Q: What does r2SCAN+rVV10 give for the (001) facet of YSb3Se6 [P21/m, No. 11]?
A: The IP is 5.54 eV.

Q: What does r2SCAN+rVV10 give for Mg3NF3 [Pm-3m]?
A: The rigidity modulus is 94 GPa and the Young's modulus (Y) is 225 GPa.